Simulation summary

| Formula | Symmetry | Functional | Largest lasting moment of a d shell in the paramagnet [μB] | Largest instantaneous moment of a d shell [μB] | Mass enhancement of the quasiparticles |
|---|---|---|---|---|---|
| monoclinic BaCoGa2 | P21/m | PBEsol+DMFT | 0.256 | 1.403 | 1.315 |